Computed values

[HSE06] β-Si3N4 (space group P63/m), N on Si's site, charge 0, spin 1/2, about C1 symmetry, nucleus: Si with 4 N at 1.71 to 1.79 Å, 2.8 Å from the atom with the most spin (remark: the isotropic part lacks core polarization): principal ²⁹Si hyperfine value (smallest in size) = -14.2 MHz, principal ²⁹Si hyperfine value (middle in size) = -14.4 MHz, principal ²⁹Si hyperfine value (largest in size) = -19.6 MHz